Computed values

Q: What does r2SCAN+rVV10 give for the band of the symmetric B-H stretch of BH2 bonded to Ge and Si (one mode per cell) at the reacting site after the step B2H6(g) → BH3* + BH3(g) (at the two atoms of one dimer (bare Si and bare Ge)) on otherwise H-covered Si(001)-2×1 (2.4 nm² cell) (remark: the product may have lower forms)?
A: The bond length averaged over the stretching bonds is 1.196 Å and the axial component of the bond's Cartesian interatomic force constant is 21.5 eV/Å².

Q: What does r2SCAN+rVV10 give for the band of the O-H stretch of hydrogen-bonded OH bonded to Hf and Si (one mode per cell) at the reacting site before the step O-HfCl3* + N2H4 → O-HfCl2(NHNH2)* + HCl (earlier: HfCl4 binds at O-H and loses Cl as HCl) on alpha-cristobalite SiO2 (101) surface carrying 4.9 × 10¹⁴ single silanols/cm² (1.6 nm² per periodic cell)?
A: The bond length averaged over the stretching bonds is 0.978 Å, the axial component of the bond's Cartesian interatomic force constant is 42.9 eV/Å² and the H-bond length d(H···O) is 2.15 Å.